According to r²SCAN+rVV10, MoCl5 adsorbed on W(110) + (2×1)-O(3-fold hollow) at θ = 1/2 (1.13 nm² cell) has a shortest Cl–W distance between the molecule and the surface (Cl in the molecule, W in the surface) of 2.52 Å, a percentage elongation of the most stretched Mo-Cl bond of the adsorbate of 20 % and a net QTAIM (Bader) charge of the adsorbed species of -0.66 e.

According to r²SCAN+rVV10, MoCl5 adsorbed on a full inhibitor layer of (dimethylamino)trimethylsilane (bound by SiMe3(NMe2) → SiC4H12N* + CH3*; 1.1 per nm²) on bare WC(0001), ending in W (0.88 nm² cell) has a shortest Cl–W distance between the molecule and the surface (Cl in the molecule, W in the surface) of 2.46 Å, a Δz of the precursor's Mo from the undisturbed layer's top heavy atom, positive above it of -0.6 Å and a net QTAIM (Bader) charge of the adsorbed species of -1.73 e.